DFT results

Hg7Se2Te5 (space group R3m, no. 160) by PBEsol -> formation enthalpy -0.15 eV atom⁻¹